DFT results

Compound & Space group & System & Functional & Remark & Result & observed \\
\hline
Sc$_6$GeS$_5$ & C2/m & Se-for-S substitution (SeS) (site 3 of 3), on 1 of 20 sublattice sites & BEEF-vdW & - & D(E) averaged from about 0.4 eV below to about 0.4 eV above E$_F$ 0.481 states/eV per atom & - \\
Pt$_3$Ba$_2$ & - & film with its surfaces parallel to the (110) planes, thickness ≈ 7 Å, Ni substituted for the outermost Pt & DFT-r2SCAN & - & calculated band-gap energy 0.00 eV & - \\
GaAgSe$_2$ & P$\bar{4}$m2 & - & DFT-HSE06 & - & calculated widest DOS gap near the Fermi level E$_F$ 0.927 eV; calculated highest occupied to lowest unoccupied eigenvalue gap 0.927 eV & GaAgSe2 (I-42d): band gap 1.81 eV (298 K, direct) \\
SnInTi$_4$ & P$\bar{6}$m2 & - & DFT-PBEsol & - & D(E) averaged from about 0.4 eV below to about 0.4 eV above E$_F$ 1.061 states/eV per atom & - \\
Ge$_2$SbS$_3$ & P$\bar{1}$ & neutral missing Sb atom (VSb), 36-atom simulation cell & DFT-HSE06 & - & D(E) averaged from about 0.4 eV below to about 0.4 eV above E$_F$ 0.167 states/eV per atom & - \\
Pt5PdCo4Ni2 & Imm2 & - & DFT-r2SCAN & doubtful: the run may have ended in a false, metastable or unconverged electronic or spin state & mass density 14.95 g cm⁻³; mean nearest-neighbour (NN) spacing 2.624 Å; lattice parameter a 3.833 Å; lattice constant b 11.42 Å; c 7.284 Å; average nearest-neighbor distance around Ni (CN = 12) 2.660 Å & - \\
SiO2 & Cmc21 & F substituting for O (site 2 of 5), 1 in 16 & DFT-HSE06 & - & mean dopant-site bond length (CN = 2) 1.910 Å; relative change in volume per atom 3.669 % & - \\
AlAgSiS$_4$ & I$\bar{4}$ & Sn-for-Al substitution (SnAl), on 1 of 5 sublattice sites & DFT-PBEsol & - & calculated widest DOS gap near the Fermi level E$_F$ 1.189 eV; calculated highest occupied to lowest unoccupied eigenvalue gap 0.000 eV & - \\
In$_2$AlN$_2$Sb & Cm & - & DFT-r2SCAN & - & Debye temperature from elastic constants 321.3 K & - \\
Al$_3$Fe$_4$Ge & P4/mmm & Ga-for-Al substitution (GaAl) (site 2 of 2), on 1 of 12 sublattice sites & DFT-PBEsol & doubtful & net spin magnetic moment per cell 7.009 Bohr magnetons & - \\
Mg$_3$Ge$_2$ & P4$_3$2$_1$2 & Si-for-Ge substitution (SiGe), on 1 of 16 sublattice sites & DFT-r2SCAN & - & D(E) averaged from about 0.4 eV below to about 0.4 eV above E$_F$ 0.263 states/eV per atom & - \\
InAl3Sb4 & R3m & (11-20) surface, 8.8 Å film & PET-OMAD-S+D3(BJ) (machine-learned potential) & - & surface energy σ 0.77 J/m² & - \\
Al$_2$Zn$_2$Ca & P4/nmm & - & DFT-PBEsol & without LO-TO splitting & highest optical phonon frequency at Γ 321 1/cm & - \\
Zn$_5$Sc$_4$Ca(110) slab & P4/mmm & film thickness 9.5 Å & DFT-r2SCAN & - & surface energy σ 1.24 J/m² & - \\
MgY2Rh4P3 & C222 & Hf substituting for Y, 1 in 6 & DFT-PBEsol & doubtful: it relaxed to a cell whose proportions differ from the given one's by over 8% & substitutional energy 1.04 eV & - \\
AlB2 & P6/mmm & - & PET-OMAD-S (machine-learned potential) & - & volume 8.5 A^3/atom & - \\